Compound & Symmetry & System & Functional & Remark & Result & measured \\
\hline
LaPtCl & R$\bar{3}$m & - & DFT-HSE06 & - & calculated layer band gap 1.49 eV & - \\
CuAu-ordered Ga$_{2}$SbAs & P$\bar{4}$m2 & point defect As$_{Ga}$ & r2SCAN+rVV10 with HSE06 band edges & further charges may be stable & transition level above valence band (+1/0) 0.27 eV; transition level below conduction band (+1/0) 0.40 eV & - \\
CdIn$_{2}$GeAs$_{4}$ (001) surface & I$\bar{4}$2m & top layer half a layer of In, then 2 As, from the bulk band edges & r2SCAN+rVV10 & - & electron affinity 4.5 eV & - \\
wurtsalt ZnZrN2 & P3m1 & C on N's site, site 1c at 2/3 1/3 0.19 & r2SCAN with HSE06 band edges & further charges may be stable & unpaired electrons (charge 0) 1; unpaired electrons (charge -1) 0.00 & - \\
NiIr$_{2}$ (001) surface & Immm & top layer half a layer of Ni, then Ir & DFT-r2SCAN & - & work function 4.9 eV & - \\
Ba3(BO3)As & P63/mmc & (0001) surface, ending in half a plane of As over Ba, from the bulk band edges & DFT-r2SCAN & - & ionization potential 4.6 eV & - \\
C & Fd$\bar{3}$m & point defect Cu$_{C}$ & DD-RSH-CAM & - & emission width at 300 K (electron capture at charge 0) 0.33 eV & - \\
Sr$_{4}$Zn$_{3}$Al (010) surface & Pmm2 & top layer Sr$_{2}$Zn$_{2}$, then Sr$_{2}$ZnAl and, on the other side, top layer Sr$_{2}$ZnAl, then Sr$_{2}$Zn$_{2}$ & DFT-r2SCAN & - & mean surface energy 0.64 J/m²; mean tensile surface stress averaged over directions 0.1 N/m & - \\
Sr$_{4}$Bi$_{2}$O$_{9}$ & P2$_{1}$/c & point defect Li$_{Sr}$, position 4e, fractional coordinates 0.16, 0.0, 0.67, with the crystal's decomposition phases as atomic reservoirs & r2SCAN with HSE06 band edges & - & formation energy with Fermi level at valence band top (charge +2) -0.79 eV; formation energy with Fermi level at valence band top (charge -1) 3.00 eV & - \\
HfZrO$_{4}$ & Pc & point defect Ta$_{Hf}$, ordered alloy phase & DFT-r2SCAN & some electrons of Ta_Hf(-3) may be the host's own; some electrons of Ta_Hf(-4) may be the host's own & transition level above valence band (-3/-4) 4.63 eV & - \\
In$_{2}$O$_{3}$ (001) surface & Pbcn & top layer half a layer of O, then O and In, from the bulk band edges & DFT-r2SCAN & - & ionization potential 7.1 eV & In2O3 (Ia-3): ionisation energy = 8.15 eV \\
diamond cubic Si & - & (Al$_{Si}$ + Ge$_{Si}$) complex & DFT-r2SCAN & - & binding energy (positive if they attract) (Al_Si(-1) + Ge_Si(0) → Al_Si–Ge_Si(-1)) 0.07 eV & - \\
Li2O2 & P-62m & F on O's site, site 4h at 1/3 2/3 0.19 & r2SCAN with HSE06 band edges & further charges may be stable & zero phonon line (electron capture at charge 0) 2.90 eV; relaxation energy (electron capture at charge 0) 1.68 eV; mean phonon energy (electron capture at charge 0) 89 meV; lower bound on the Huang Rhys factor (electron capture at charge 0) 18.8; classical barrier to nonradiative capture (electron capture at charge 0) 0.22 eV; emission peak if radiative (electron capture at charge 0) 1.22 eV & - \\
Al$_{2}$BiSb (101) surface & I$\bar{4}$2d & top layer half a layer of Al, then Bi & r2SCAN+rVV10 & - & filled surface states above valence top 0.55 eV; empty surface states below conduction bottom 0.32 eV; tensile surface stress averaged over directions 0.6 N/m & - \\
SbS2 & C2/m & (110) surface, ending in Sb over SbS, from the bulk band edges & DFT-HSE06 & - & electron affinity 3.5 eV & - \\
Hg0.886Cd0.114Te & F-43m & random alloy & r2SCAN+rVV10 & - & mean nearest neighbour distances (Hg–Te) 2.83 Å; mean nearest neighbour distances (Cd–Te) 2.82 Å & - \\
Ga$_{5}$As$_{3}$S$_{3}$ & Pmm2 & point defect V$_{As}$, Wyckoff position 1c at (0.5, 0, 0.26) & DFT-HSE06 & further charges may be stable & transition level above valence band (+1/-1) 0.77 eV; transition level below conduction band (+1/-1) 0.94 eV; transition level above valence band (-1/-3) 1.48 eV; transition level below conduction band (-1/-3) 0.24 eV & - \\
GeVO$_{4}$ (110) surface & Cmmm & top layer O, then Ge, from the bulk band edges & r2SCAN+U & - & electron affinity 6.4 eV & - \\
YPdAl & Pnma & (101) surface, ending in YPd over Y & DFT-r2SCAN & - & outer atoms move out from slab middle (Pd) -0.24 Å; outer atoms move out from slab middle (Y) -0.10 Å & - \\
Tb$_{2}$S$_{3}$ & Pnma & point defect P$_{S}$, Wyckoff position 4c at (0.12, 0.25, 0.94) & r2SCAN with HSE06 band edges & 4f levels left out & transition level above valence band (+1/-1) 1.13 eV; transition level below conduction band (+1/-1) 0.19 eV & - \\
BaAl$_{2}$O(BO$_{3}$)$_{2}$ & R32 & point defect Si$_{Al}$ & r2SCAN with HSE06 band edges & - & zero phonon line (hole capture at charge 0) 4.99 eV; relaxation energy (hole capture at charge 0) 2.51 eV; mean phonon energy (hole capture at charge 0) 94 meV; classical barrier to nonradiative capture (hole capture at charge 0) 0.62 eV; emission peak if radiative (hole capture at charge 0) 2.49 eV; emission width at 300 K (hole capture at charge 0) 1.17 eV & - \\
SrLaInO$_{4}$ & Pca2$_{1}$ & point defect In$_{La}$, in the growth environment that most promotes this defect & r2SCAN with HSE06 band edges & - & formation energy with Fermi level in mid gap 0.93 eV & - \\
TlSbTe$_{2}$ (0001) surface & R$\bar{3}$m & top layer half a layer of Tl, then Te & r2SCAN+rVV10 & - & tensile surface stress averaged over directions 0.4 N/m & - \\
Sc$_{4}$BiS$_{2}$ (001) surface & Cmcm & top layer half a layer of ScBi, then Sc & DFT-r2SCAN & - & work function 3.6 eV & - \\